Calculated properties

According to CCSD(T)//ωB97X-D3(BJ), the gas-phase dissociation TiCl → Ti + Cl (remark: not checked against measurements; a ground state's spin is unsure) has a bond dissociation energy at 0 K of 4.23 eV.

At the binary-encounter-Bethe (BEB) theory on Hartree-Fock orbitals with an ωB97M-V threshold level, gaseous Ge(NMe2)3 (name: tris(dimethylamido)germanium) (remark: not checked against measurements) shows a total electron-impact ionization cross section at 50 eV of 24.9 Å², a total electron-impact ionization cross section at 70 eV of 26.5 Å², a total electron-impact ionization cross section at 100 eV of 25.8 Å², a total electron-impact ionization cross section at 200 eV of 20.4 Å², a total electron-impact ionization cross section at 500 eV of 12.0 Å² and a total electron-impact ionization cross section at 1000 eV of 7.24 Å².

At the r2SCAN+rVV10 level, the reaction O-H* + Hf(OtBu)4 → O-Hf(OtBu)3* + tBuOH (Hf(OtBu)4 = tetrakis(tert-butoxo)hafnium) at a full inhibitor layer of bis(dimethylamino)dimethylsilane (bound by SiMe2(NMe2)2 + H* → SiC4H12N* + C2H7N; 2.1 per nm²), less one molecule per cell, on amorphous SiO2 with 4.1 OH per nm² (1.45 nm² cell) (remark: not checked against measurements; one patch of a glass that a learned potential made; the reference layer relaxed to a lower form; the slab has a lower form) shows a transition-state energy (relative to the separated reactants) of -0.49 eV, a reaction energy (from the separated reactants to the adsorbed products) of -0.89 eV and a reaction energy (from the separated reactants to the separated products) of -0.57 eV.

According to HISS, a •O=Hf2 center near the interface of a-HfO$_{2}$ with single-layer MoS$_{2}$ (1.2 Å into the amorphous HfO2 from interface 1) (remark: one site in one model; the same calculation in HSE06 missed its lab check) has an effective correlation energy U (charge 0) of -0.41 eV.